Relaxed structures from a DFT study of these cases:
- HfCl4 adsorbed on a full inhibitor layer of octylphosphonic acid (bound by OctPO3H2 → PC8H18O3* + ½ H2; 5.4 per nm²) on bare Cu(111)
- the reaction [C8H18O3P]* + HfCl4 → Cl* + [C8H18O3P]HfCl3* at a full inhibitor layer of octylphosphonic acid (bound by OctPO3H2 → PC8H18O3* + ½ H2; 5.4 per nm²) on bare Cu(111)
- the reaction HfCl4 → HfCl3* + Cl* at a full inhibitor layer of octylphosphonic acid (bound by OctPO3H2 → PC8H18O3* + ½ H2; 5.4 per nm²) on bare Cu(111)
- HfCl4 adsorbed on a full inhibitor layer of octylphosphonic acid (bound by OctPO3H2 → PC8H18O3* + ½ H2; 5.4 per nm²), less one molecule per cell, on bare Cu(111)
- the reaction [C8H17O3P]H* + HfCl4 → [C8H17O3P]HfCl3* + HCl at a full inhibitor layer of octylphosphonic acid (bound by OctPO3H2 → PC8H18O3* + ½ H2; 5.4 per nm²), less one molecule per cell, on bare Cu(111)
- the reaction HfCl4 → HfCl3* + Cl* at a full inhibitor layer of octylphosphonic acid (bound by OctPO3H2 → PC8H18O3* + ½ H2; 5.4 per nm²), less one molecule per cell, on bare Cu(111)

They can include metastable forms and reference structures, such as a clean host or a free molecule. Learned potentials proposed many of the starting structures, and made any amorphous part.

A slab (C56Cl4Cu108H126HfO21P7), relaxed in r2SCAN+rVV10 with the first 54 atoms held:
323
Lattice="13.0813 0 0 -6.5407 11.3288 0 0 0 37.5" pbc="T T F"
Cu 2.907 0 6
Cu 7.267 0 6
Cu 11.628 0 6
Cu 0.727 1.259 6
Cu 5.087 1.259 6
Cu 9.448 1.259 6
Cu -1.454 2.518 6
Cu 2.907 2.518 6
Cu 7.267 2.518 6
Cu 0.727 3.776 6
Cu 5.087 3.776 6
Cu 9.448 3.776 6
Cu -1.454 5.035 6
Cu 2.907 5.035 6
Cu 7.267 5.035 6
Cu -3.634 6.294 6
Cu 0.727 6.294 6
Cu 5.087 6.294 6
Cu -1.454 7.553 6
Cu 2.907 7.553 6
Cu 7.267 7.553 6
Cu -3.634 8.811 6
Cu 0.727 8.811 6
Cu 5.087 8.811 6
Cu -5.814 10.07 6
Cu -1.453 10.07 6
Cu 2.907 10.07 6
Cu 1.454 0 8.056
Cu 5.814 0 8.056
Cu 10.174 0 8.056
Cu -0.727 1.259 8.056
Cu 3.634 1.259 8.056
Cu 7.994 1.259 8.056
Cu 1.454 2.518 8.056
Cu 5.814 2.518 8.056
Cu 10.174 2.518 8.056
Cu -0.727 3.776 8.056
Cu 3.634 3.776 8.056
Cu 7.994 3.776 8.056
Cu -2.907 5.035 8.056
Cu 1.454 5.035 8.056
Cu 5.814 5.035 8.056
Cu -0.727 6.294 8.056
Cu 3.634 6.294 8.056
Cu 7.994 6.294 8.056
Cu -2.907 7.553 8.056
Cu 1.454 7.553 8.056
Cu 5.814 7.553 8.056
Cu -5.087 8.811 8.056
Cu -0.727 8.811 8.056
Cu 3.634 8.811 8.056
Cu -2.907 10.07 8.056
Cu 1.454 10.07 8.056
Cu 5.814 10.07 8.056
Cu 4.333 0.008 10.119
Cu 2.171 1.234 10.087
Cu 10.908 1.24 10.116
Cu 6.524 1.26 10.122
Cu -0.013 2.519 10.096
Cu 4.351 2.492 10.089
Cu 8.704 2.511 10.116
Cu 10.89 3.73 10.106
Cu 2.174 3.774 10.114
Cu 6.533 3.751 10.1
Cu 0.007 5.013 10.085
Cu 4.35 5.033 10.1
Cu 8.72 5.011 10.083
Cu -2.193 6.291 10.093
Cu 6.533 6.291 10.102
Cu -0.016 7.544 10.073
Cu 4.341 7.524 10.139
Cu 8.71 7.558 10.096
Cu -2.194 8.8 10.099
Cu 2.176 8.776 10.127
Cu 6.542 8.794 10.141
Cu 4.337 10.048 10.074
Cu -0.006 10.052 10.075
Cu 2.176 11.307 10.086
Cu 6.521 11.281 10.104
Cu 2.187 6.271 10.151
Cu -4.375 10.064 10.18
Cu 0.706 1.231 12.033
Cu -1.467 5.015 12.046
Cu 9.416 1.223 12.085
Cu 2.881 2.488 12.075
Cu 5.068 3.745 12.059
Cu 7.253 4.985 12.063
Cu 0.68 6.262 12.072
Cu 9.432 6.254 12.07
Cu -1.495 7.52 12.138
Cu 0.667 8.842 12.113
Cu 5.047 8.781 12.081
Cu -1.445 10.099 12.06
Cu 2.846 10.061 12.142
Cu 0.726 11.306 12.092
Cu 5.045 11.307 12.118
Cu 2.871 0.019 12.232
Cu 5.099 1.258 12.185
Cu 7.278 2.503 12.199
Cu 11.627 2.462 12.194
Cu 0.712 3.761 12.157
Cu 9.488 3.773 12.157
Cu 2.911 5.003 12.204
Cu 5.118 6.278 12.161
Cu 2.881 7.528 12.226
Cu 7.283 7.557 12.156
Cu -3.585 8.835 12.163
Cu 7.257 10.058 12.246
O 0.082 7.545 13.711
O 4.479 10.04 13.744
O 8.203 6.731 13.864
O 5.081 1.38 14.144
O 3.517 4.366 14.065
O 5.387 6.059 14.144
O -3.03 8.431 14.119
O -1.112 2.045 14.248
O 7.431 2.646 14.194
O 0.7 3.796 14.156
O 9.632 3.944 14.206
O 2.555 7.727 14.198
O 6.952 10.089 14.223
O 2.767 0.318 14.255
H 10.539 1.658 14.707
H 5.482 7.47 14.742
H 1.061 5.166 14.82
P -3.84 7.331 14.815
P 1.191 7.411 14.781
H -2.269 9.607 14.768
P 5.583 9.76 14.79
P 4.145 0.476 14.912
O 9.557 1.509 14.892
P 8.765 2.876 14.877
H 6.066 3.317 14.919
P 4.597 4.999 14.93
H 9.982 5.289 14.87
H 1.563 1.148 15.001
P -0.002 2.755 15.025
O -1.722 10.387 15.096
O -2.895 6.176 15.313
O 5.501 8.295 15.327
O 1.132 5.978 15.411
O 5.551 3.904 15.535
O 1.002 1.71 15.621
H 0.664 9.468 15.827
H 7.857 8.822 15.941
H 11.816 0.394 16.085
H -1.298 4.389 16.082
H 3.403 6.616 16.139
C 0.813 8.447 16.194
C -4.55 8.039 16.291
C 5.284 10.659 16.312
H 3.464 2.117 16.428
C 4.018 5.769 16.44
H -1.294 8.042 16.352
C -0.599 3.638 16.467
H 7.773 4.233 16.475
H 3.142 10.618 16.524
C 3.916 1.131 16.563
C 8.436 3.367 16.56
H 7.176 6.397 16.627
H 7.056 1.718 16.811
H 0.261 4.208 16.836
H -3.729 8.547 16.808
H 1.707 8.455 16.827
H 2.52 4.278 16.886
H 4.911 6.193 16.912
H 6.173 10.481 16.931
H -4.367 11.226 16.903
H 4.904 1.298 17.002
H 9.362 3.721 17.017
C -0.404 7.954 16.979
H 3.938 9.129 17.01
C 4.017 10.221 17.048
H -0.292 6.885 17.19
C 7.831 7.048 17.217
H 11.007 2.262 17.254
C 7.77 2.288 17.416
C 3.282 4.859 17.417
C 3.042 0.257 17.464
C -1.226 2.856 17.615
H 8.58 6.399 17.687
H 8.525 1.569 17.756
H 3.982 4.134 17.848
H 6.156 8.247 17.803
H -2.938 10.696 17.774
H -0.504 2.14 18.024
H 1.861 6.321 18.077
H -0.786 9.763 18.093
H 6.224 3.526 18.205
H 2.089 1.957 18.348
H -2.356 4.571 18.263
C 7.007 7.756 18.287
C -0.615 8.696 18.291
C 2.627 5.674 18.524
H -2.688 8.141 18.483
C 4.008 10.659 18.508
H 10.629 0.421 18.578
C 7.052 2.923 18.598
C 2.558 1.024 18.686
C -1.699 3.811 18.708
H 7.607 8.558 18.738
H 1.871 10.608 18.773
H 0.67 0.028 18.938
H 5.963 5.982 18.944
H 0.299 8.64 18.895
H 3.373 6.346 18.968
H 4.901 10.258 19.007
H 5.913 1.169 19.144
H 7.728 3.632 19.096
H -0.839 4.371 19.096
C -1.777 8.123 19.093
H 2.677 9.098 19.147
H 1.29 4.12 19.181
H 3.417 1.322 19.302
H -1.584 7.061 19.3
C 2.766 10.189 19.251
C 6.502 6.831 19.387
C 1.562 0.251 19.538
H 9.847 2.504 19.461
C 6.523 1.942 19.632
C 1.997 4.834 19.624
H -4.553 10.607 19.821
C 10.656 3.13 19.859
H 7.358 6.394 19.92
H 4.716 7.937 19.855
H 7.363 1.411 20.1
H 2.767 4.223 20.111
H 4.828 3.119 20.22
H 0.497 6.274 20.183
H -2.224 9.917 20.19
H 9.376 4.791 20.328
H 11.341 2.445 20.377
C 5.595 7.543 20.382
C -2.046 8.853 20.4
H 0.809 2.014 20.51
H -4.103 8.228 20.489
C 5.696 2.646 20.7
C 1.285 5.681 20.67
C 2.767 10.544 20.732
C 1.155 1.011 20.793
H 6.117 8.425 20.778
H 9.406 0.304 20.85
C 10.069 4.121 20.854
H 12.24 0.239 21.017
H -1.154 8.816 21.036
H 0.631 10.512 20.994
H 6.283 3.471 21.127
H 4.569 5.806 21.134
H 1.995 6.409 21.083
H -2.216 4.767 21.246
C -3.235 8.283 21.16
H 3.657 10.11 21.207
H 1.412 8.979 21.321
H 4.677 0.88 21.402
H 2.043 1.171 21.419
H -0.047 4.156 21.4
C 5.14 6.656 21.533
H -3.021 7.247 21.456
C 1.519 10.065 21.46
C 0.076 0.321 21.614
H 8.569 2.781 21.618
C 5.219 1.738 21.823
C 0.679 4.871 21.807
H 6.924 10.619 21.834
C 9.342 3.454 22.013
H 6.018 6.219 22.027
H 3.439 7.854 22.078
H -3.85 10.122 22.081
H 6.089 1.316 22.343
H 3.451 2.857 22.297
H 1.461 4.261 22.278
H 7.996 5.077 22.406
H -0.78 6.338 22.4
C -3.61 9.097 22.39
H 7.426 8.365 22.489
H 10.042 2.813 22.565
C 4.3 7.386 22.572
H -0.523 2.077 22.695
C 4.326 2.458 22.825
C -0.228 1.045 22.92
C 0.006 5.73 22.869
C 8.696 4.447 22.969
H 4.886 8.212 22.996
C 1.519 10.379 22.951
H 8.176 0.133 23.091
C -4.788 8.497 23.14
H -2.745 9.173 23.057
H 10.828 0.319 23.178
H 4.858 3.33 23.223
H -0.632 10.379 23.227
H 3.202 5.659 23.284
H 0.739 6.442 23.267
H 9.466 5.125 23.359
H 2.399 9.919 23.416
H 0.693 1.119 23.511
H 8.541 7.515 23.55
H 0.128 8.82 23.537
H 3.329 0.69 23.593
H -1.339 4.209 23.634
C 11.765 0.365 23.737
H 7.2 3.089 23.75
C 3.819 6.467 23.686
C 0.254 9.901 23.652
C 3.873 1.562 23.969
C -0.582 4.905 24.006
H -5.118 9.155 23.954
H 5.508 10.667 23.988
C 7.972 3.768 24.122
H 4.665 6.007 24.204
H 3.225 7.005 24.429
H 4.729 1.19 24.539
H 0.195 4.311 24.495
H 11.572 0.893 24.674
H 3.214 2.09 24.661
H 8.667 3.178 24.725
H 0.272 10.122 24.721
H 7.489 4.493 24.782
H -1.051 5.534 24.764
Cl -2.536 8.006 25.802
Cl 6.768 7.319 26.161
Cl -4.99 10.906 26.173
Hf -4.546 8.705 26.697
Cl -4.307 8.606 28.979

A slab (C56Cl4Cu108H126HfO21P7), relaxed in r2SCAN+rVV10 with the first 54 atoms held:
323
Lattice="13.0813 0 0 -6.5407 11.3288 0 0 0 37.5" pbc="T T F"
Cu 2.907 0 6
Cu 7.267 0 6
Cu 11.628 0 6
Cu 0.727 1.259 6
Cu 5.087 1.259 6
Cu 9.448 1.259 6
Cu -1.454 2.518 6
Cu 2.907 2.518 6
Cu 7.267 2.518 6
Cu 0.727 3.776 6
Cu 5.087 3.776 6
Cu 9.448 3.776 6
Cu -1.454 5.035 6
Cu 2.907 5.035 6
Cu 7.267 5.035 6
Cu -3.634 6.294 6
Cu 0.727 6.294 6
Cu 5.087 6.294 6
Cu -1.454 7.553 6
Cu 2.907 7.553 6
Cu 7.267 7.553 6
Cu -3.634 8.811 6
Cu 0.727 8.811 6
Cu 5.087 8.811 6
Cu -5.814 10.07 6
Cu -1.453 10.07 6
Cu 2.907 10.07 6
Cu 1.454 0 8.056
Cu 5.814 0 8.056
Cu 10.174 0 8.056
Cu -0.727 1.259 8.056
Cu 3.634 1.259 8.056
Cu 7.994 1.259 8.056
Cu 1.454 2.518 8.056
Cu 5.814 2.518 8.056
Cu 10.174 2.518 8.056
Cu -0.727 3.776 8.056
Cu 3.634 3.776 8.056
Cu 7.994 3.776 8.056
Cu -2.907 5.035 8.056
Cu 1.454 5.035 8.056
Cu 5.814 5.035 8.056
Cu -0.727 6.294 8.056
Cu 3.634 6.294 8.056
Cu 7.994 6.294 8.056
Cu -2.907 7.553 8.056
Cu 1.454 7.553 8.056
Cu 5.814 7.553 8.056
Cu -5.087 8.811 8.056
Cu -0.727 8.811 8.056
Cu 3.634 8.811 8.056
Cu -2.907 10.07 8.056
Cu 1.454 10.07 8.056
Cu 5.814 10.07 8.056
Cu 4.333 0.01 10.125
Cu 2.169 1.234 10.088
Cu 10.911 1.237 10.115
Cu 6.521 1.258 10.125
Cu -0.012 2.52 10.096
Cu 4.351 2.491 10.085
Cu 8.709 2.51 10.11
Cu 6.545 3.749 10.094
Cu 10.891 3.73 10.111
Cu 2.172 3.776 10.111
Cu 0.006 5.016 10.086
Cu 4.349 5.034 10.095
Cu 8.723 5.009 10.086
Cu -2.192 6.292 10.094
Cu 6.534 6.289 10.107
Cu -0.017 7.545 10.076
Cu 4.343 7.522 10.143
Cu 8.711 7.558 10.096
Cu -2.192 8.801 10.101
Cu 2.176 8.775 10.128
Cu 6.542 8.793 10.141
Cu 4.338 10.046 10.076
Cu -0.006 10.05 10.078
Cu 2.174 11.305 10.084
Cu 6.522 11.281 10.108
Cu 2.186 6.272 10.153
Cu -4.374 10.063 10.179
Cu 0.709 1.234 12.038
Cu 5.087 3.744 12.033
Cu -1.468 5.017 12.05
Cu 9.423 1.217 12.071
Cu 2.886 2.495 12.069
Cu 7.258 4.978 12.072
Cu 0.678 6.268 12.077
Cu 9.433 6.252 12.068
Cu -1.496 7.523 12.145
Cu 0.667 8.842 12.118
Cu 5.05 8.777 12.085
Cu -1.444 10.107 12.066
Cu 2.847 10.06 12.142
Cu 0.724 11.302 12.095
Cu 5.045 11.302 12.126
Cu 2.874 0.024 12.232
Cu 5.095 1.268 12.207
Cu 7.283 2.495 12.19
Cu 11.626 2.458 12.194
Cu 0.712 3.764 12.152
Cu 9.489 3.767 12.169
Cu 2.915 4.999 12.198
Cu 5.121 6.267 12.168
Cu 2.884 7.53 12.23
Cu 7.283 7.556 12.155
Cu -3.583 8.838 12.164
Cu 7.262 10.059 12.245
O 0.103 7.545 13.717
O 4.506 10.023 13.75
O 8.205 6.738 13.852
O 7.536 2.382 14.131
O 0.65 3.865 14.144
O 3.372 4.445 14.092
O -3 8.411 14.122
O 5.018 1.468 14.213
O -1.068 2.032 14.232
O 9.601 3.887 14.206
O 5.364 6.02 14.15
O 2.575 7.748 14.205
O 6.981 10.06 14.224
O 2.745 0.321 14.266
H 5.482 7.446 14.742
H -2.249 9.621 14.742
H 10.635 1.66 14.783
H 1.077 5.204 14.844
P -3.822 7.31 14.805
P 1.213 7.434 14.792
P 5.612 9.735 14.794
P 4.109 0.485 14.936
P 8.779 2.779 14.885
H 5.383 2.939 14.891
P 4.528 4.983 14.919
H 9.952 5.241 14.852
H 1.56 1.209 15.013
P -0.006 2.802 15.019
O -1.702 10.418 15.034
O 9.683 1.497 15.074
O -2.892 6.133 15.276
O 5.527 8.268 15.326
O 5.428 3.79 15.413
O 1.156 6.011 15.441
O 1.036 1.802 15.632
H 0.664 9.501 15.812
H 7.893 8.802 15.948
H 11.875 0.367 16.104
H -1.348 4.409 16.057
H 3.482 6.645 16.203
C 0.821 8.486 16.19
H 7.593 4.144 16.339
C -4.519 8.011 16.291
H -1.28 8.039 16.343
C 5.328 10.629 16.322
H 3.46 2.08 16.51
C 8.32 3.347 16.513
C -0.641 3.672 16.452
C 4.051 5.752 16.465
H 3.186 10.597 16.522
C 3.882 1.076 16.611
H 7.202 6.374 16.626
H 7.003 1.665 16.825
H 0.206 4.259 16.824
H -3.69 8.508 16.806
H 1.713 8.511 16.826
H 2.504 4.307 16.897
H 4.98 6.108 16.925
H 6.214 10.431 16.938
H -4.452 11.237 16.916
H 9.195 3.799 16.987
C -0.392 7.987 16.979
H 3.976 9.111 17.034
H 4.872 1.196 17.061
C 4.056 10.204 17.057
H 10.973 2.288 17.237
H -0.258 6.927 17.216
C 7.859 7.022 17.216
C 7.706 2.272 17.408
C 3.283 4.859 17.434
C 2.973 0.212 17.485
C -1.265 2.886 17.599
H 8.605 6.369 17.685
H 8.488 1.588 17.756
H 6.188 8.227 17.8
H -3.046 10.62 17.771
H 3.959 4.11 17.861
H -0.536 2.179 18.013
H 1.907 6.359 18.104
H -0.839 9.808 18.05
H 6.137 3.49 18.19
H -2.417 4.588 18.241
C 7.039 7.736 18.285
C -0.629 8.753 18.274
H 2.107 1.935 18.413
C 2.648 5.682 18.547
H -2.68 8.12 18.489
C 4.038 10.662 18.511
H 10.657 0.425 18.564
C 6.985 2.915 18.584
C 2.532 0.973 18.728
C -1.747 3.842 18.689
H 7.643 8.539 18.73
H 1.899 10.622 18.766
H 0.288 8.745 18.876
H 0.603 0.058 18.972
H 5.991 5.971 18.959
H 3.413 6.324 19.004
H 4.926 10.268 19.022
H 7.65 3.65 19.058
H -0.893 4.416 19.071
C -1.766 8.156 19.094
H 5.897 1.146 19.182
H 1.262 4.16 19.176
H 2.697 9.111 19.154
H 3.409 1.215 19.343
H -1.531 7.109 19.33
C 2.79 10.202 19.252
C 6.533 6.822 19.393
H 9.815 2.525 19.456
C 1.505 0.234 19.572
C 6.494 1.944 19.645
C 1.985 4.848 19.633
C 10.624 3.157 19.846
H -4.653 10.569 19.843
H 7.388 6.387 19.93
H 4.755 7.945 19.851
H 7.353 1.443 20.11
H 2.735 4.21 20.118
H -2.281 9.961 20.146
H 4.784 3.098 20.233
H 0.515 6.314 20.2
H 9.339 4.81 20.327
H 11.318 2.476 20.357
C 5.63 7.548 20.382
C -2.06 8.91 20.383
H -4.097 8.224 20.506
H 0.822 2.015 20.563
C 5.665 2.648 20.711
C 1.29 5.702 20.684
C 2.786 10.567 20.73
H 9.426 0.328 20.841
C 1.137 0.999 20.836
C 10.04 4.144 20.847
H 6.158 8.429 20.773
H -1.165 8.925 21.016
H 0.65 10.544 20.992
H 12.202 0.286 21.071
H 6.241 3.49 21.12
H 4.594 5.821 21.145
H 2.014 6.413 21.103
H -2.244 4.793 21.232
C -3.223 8.315 21.165
H 3.674 10.136 21.211
H 1.425 9.008 21.322
H 4.688 0.873 21.449
H -0.065 4.191 21.402
H 2.036 1.124 21.454
C 5.166 6.673 21.538
H -2.974 7.291 21.473
C 1.536 10.094 21.459
H 8.55 2.8 21.623
C 0.044 0.338 21.662
C 0.668 4.896 21.814
C 5.216 1.749 21.852
H 6.862 10.626 21.876
C 9.327 3.472 22.012
H 6.04 6.237 22.04
H 3.464 7.877 22.066
H -3.873 10.151 22.069
H 3.43 2.84 22.322
H 1.44 4.276 22.289
H 6.099 1.353 22.371
H 7.988 5.096 22.424
H -0.783 6.372 22.405
C -3.607 9.136 22.388
H 7.445 8.365 22.518
H 10.034 2.83 22.554
C 4.324 7.416 22.567
H -0.501 2.105 22.753
C 4.316 2.466 22.85
C -0.001 5.761 22.875
C 1.539 10.411 22.949
C -0.23 1.065 22.972
C 8.691 4.462 22.978
H 4.91 8.246 22.981
H -2.737 9.241 23.045
H 8.197 0.165 23.086
H 10.81 0.389 23.244
H 4.834 3.355 23.23
C -4.763 8.52 23.158
H -0.612 10.416 23.232
H 3.225 5.697 23.299
H 0.735 6.468 23.274
H 9.464 5.135 23.368
H 2.419 9.951 23.413
H 0.147 8.856 23.543
H 0.698 1.113 23.555
H -1.351 4.244 23.639
H 8.59 7.546 23.571
H 3.362 0.69 23.652
C 3.841 6.511 23.692
C 0.275 9.936 23.654
C 11.753 0.409 23.796
H 7.192 3.107 23.76
C 3.889 1.579 24.011
C -0.595 4.941 24.012
H -5.095 9.176 23.971
H 5.471 10.703 24.04
C 7.971 3.778 24.132
H 4.686 6.058 24.216
H 3.247 7.058 24.427
H 0.178 4.348 24.508
H 4.757 1.234 24.58
H 11.581 0.938 24.736
H 3.224 2.103 24.699
H 8.667 3.176 24.723
H 0.297 10.16 24.723
H 7.499 4.499 24.802
H -1.068 5.573 24.765
Cl -2.472 8.097 25.802
Cl 6.861 7.305 26.205
Cl -5.003 10.927 26.207
Hf -4.488 8.739 26.725
Cl -4.221 8.647 29.004
